{"compound": "a single Zr adatom at an A step (with a square microfacet) of Cu(111)", "method": "transition-state theory on RPBE with r2SCAN+rVV10's prefactor", "remark": "the same calculation in r2SCAN+rVV10 missed its lab check on barriers; the adatom is metastable, as it's lower once it enters or rearranges the surface", "k_hop,down per path (T = 25 °C) [s⁻¹]": 0.00014, "k_hop,down per path (T = 100 °C) [s⁻¹]": 0.24, "k_hop,down per path (T = 250 °C) [s⁻¹]": 1100, "k_hop,down per path (T = 400 °C) [s⁻¹]": 130000}
{"compound": "isolated Al adatom on Ir(111) at an A step (square microfacet)", "method": "transition-state theory on r2SCAN+rVV10", "remark": "this method missed its lab check on barriers", "k_hop,down per path (T = 25 °C) [s⁻¹]": 8.1e+08, "k_hop,down per path (T = 100 °C) [s⁻¹]": 4.6e+09, "k_hop,down per path (T = 250 °C) [s⁻¹]": 3.3e+10, "k_hop,down per path (T = 400 °C) [s⁻¹]": 1e+11}